With r2SCAN+rVV10, we obtain for MgSb4Se7 in C2/m a computed least direct gap of 0.53 eV.